When a surface O atom (bonded to Si, and to Hf of the adsorbate; 0.1 Å above the adsorbate-free surface's top heavy atom) beside the adsorbed product of the step O-H* + HfCp2Me2 → O-Hf(C5H5)2Me* + CH4 on α-cristobalite SiO2(101) with 4.9 single silanols per nm² (coverage 0.61 per nm²) is calculated with r2SCAN ΔSCF on r2SCAN+rVV10 geometries (remark: its lab check passed, but had no case like this; the product may have lower forms), the O 1s core ionization energy (relative to the vacuum level of the surface with no adsorbate, calibrated using one experimental peak) is 536.53 eV, the O 1s chemical shift referenced to the substrate's own O 1s line is -1.44 eV, the O 1s initial-state shift vs. the substrate line is -0.69 eV and the final-state (screening) contribution to the O 1s binding energy shift from the substrate line is -0.75 eV. When gaseous Co(O)H2⁻ (triplet, anion of: dihydridooxocobalt) is calculated with ωB97M-V//ωB97X-D3(BJ) (remark: the singlet is spin-contaminated, so the true gap is probably about twice this; a ground state's spin is unsure), the singlet–triplet electronic energy gap (E$_{S}$ − E$_{T}$) is 0.44 eV. We ran scalar-relativistic MP2 on the isolated neutral Si–Te diatomic system (energy: CM frame, scattering: classical, potential: repulsive part, state: lowest found) (remark: not checked against measurements) and found that its cross section for momentum transfer at an energy of 100 eV is 4.14 Å², its cross section for momentum transfer at an energy of 300 eV is 2.45 Å², its cross section for momentum transfer at an energy of 1000 eV is 1.26 Å² and its cross section for momentum transfer at an energy of 3000 eV is 0.598 Å². We ran r2SCAN on r2SCAN+rVV10 geometries on a free-standing HfO$_{2}$ slab (parent phase: tetragonal P42/nmc, orientation: (112), cation layers: 8) (Miller indices referred to a 3.6 × 3.6 × 5.2 Å cell, under +1.5% biaxial strain, clean surfaces) (remark: not checked against measurements; it may have no barrier to the lower form; only metastable) and found that its surface energy per unit area (mean of both faces, relative to the equally strained crystal) is 1.81 J/m2, its total energy minus that of the strain-free bulk P21/c structure is 684.9 meV per cation and its unsigned vacuum potential jump ΔV$_{vac}$ between opposite faces is 0.80 eV. We ran DD-PBE0 on oxygen interstitial (O_i) in amorphous In-Ga oxide with In:Ga = 1:2 (at the position where it settles into a peroxide moiety at charge 0, one O bridging Ga atoms at 1.88 and 2.12 Å, the other bridging Ga atoms at 2.00 and 2.01 Å) (remark: a learned potential made the glass; not checked against measurements, and a related check on crystals missed; a single hole may be bound too weakly; one site in one model; includes a lasting rearrangement of the glass) and found that its (1−/0) CTL below the CBM is 1.94 eV, its (2−/1−) CTL below the CBM is 1.96 eV, its (1−/0) CTL above the VBM is 2.12 eV and its (2−/1−) CTL above the VBM is 2.10 eV. We ran LAK on r2SCAN geometries on an O atom (bonded to 2 In, 1 Ga and 1 Zn at 1.93 to 2.27 Å) (the lower in coupling of 2 such) in glassy InGaZnO$_{4}$ (melt-quench model no. 6, without defects) (remark: such values missed their lab check; a learned potential made the glass) and found that its C_Q (e²qQ/h) of ¹⁷O is -2.13 MHz. We ran ωB97M-V//PBE0-D3(BJ) on gaseous In(OEt) and found that its ground-state spin multiplicity (2S+1) is 1. We ran CCSD(T)//ωB97X-D3(BJ) on the gas-phase DEA pathway of LaCl$_{2}$(SH) with LaCl$_{2}$⁻ as the ionic fragment and SH as the neutral fragment (remark: not checked against measurements) and found that its 0 K thermochemical threshold energy is 2.51 eV. When CF$_{3}$COOH adsorbed on the bare (111) facet of Cu (molecular adsorbate, areal density 1.14 nm⁻²) is calculated with r2SCAN+rVV10, the adsorbate net charge from Bader analysis is -0.08 e and the adsorbate-induced work-function shift, Δφ is -0.03 eV. We ran rev-vdW-DF2 on phenylamine adsorbed on an unpassivated tantalum (110) surface (molecular adsorbate, areal density 0.81 nm⁻²) (remark: the same calculation in r2SCAN+rVV10 missed its lab check) and found that its adsorption energy, defined as E(adsorbate/surface) − E(surface) − E(free adsorbate) is -3.17 eV. We ran PBEsol on rescaled r2SCAN geometries on a free-standing (110) nanofilm (thickness 0.71 nm) of Al (space group Fm-3m, cubic) ([001] transport, 5 ML slab, 300 K) (remark: not checked against measurements) and found that its width-normalised Sharvin conductance G$_{Sh}$/W is 9.30 G₀/nm, its ballistic electrical conductance divided by cross-section area is 1.01 ×10¹⁵ S/m², its specific ballistic conductance (G/A) divided by its bulk value is 0.656 and its conductivity relative to bulk at the same constant relaxation time is 0.599. When *MoHI$_{3}$ + *H → *MoI$_{3}$ + *H$_{2}$ on Mo(110) is calculated with rev-vdW-DF2 (remark: this method puts whole depositions too far uphill; a bond is so stretched that an adsorbate may be little more than its pieces), the reaction energy relative to isolated adsorbed species, without coadsorbate interactions is 0.88 eV.